formula; space group; theory; maximum ρλ over the transport axes [×10⁻¹⁶ Ω m²]
Ga2Rh5Y3; P4/mbm; r²SCAN; 25.4
MgRh4SnZn2; R-3m; r²SCAN; 14.1
In6Mg3Sn2; P1; r²SCAN; 16.5
CaPPd; I41md; r²SCAN; 23.6
Ru2AlB2; I4/mmm; r²SCAN; 764
Fe2LaSi2; I4/mmm; r²SCAN; 23.4
YCu4P2; P42/mnm; r²SCAN; 20.8
Hf3In2Se6; C2/m; r2SCAN+rVV10; 235